DFT results

GW (G0W0@HSE06) gives Ga6Se5S [P3m1, no. 156] (P = 3 GPa) a calculated bandgap of 1.96 eV.
HSE06 gives ordered SrCaMgSb0.5As0.5P [Cm, no. 8] a calculated bandgap of 1.53 eV.